Computed values

B3LYP-D4/C-PCM run on first transition state (TS1) for aqueous Sn-O scission in the SnO model cluster Sn(OH)-OSnOH by HF in the presence of H3O⁺, 3 further explicit waters, etchant at 1 mol/L, its parts already together, a path on which the metal first binds the new group; at this point: Sn-F forms finished: Sn(central)–O(leaving) bond length = 2.140 Å, imaginary frequency (absolute value) = 86 cm^-1, r(Sn–F, forming) = 2.988 Å, angle between the forming bond and the leaving-group bond = 75 °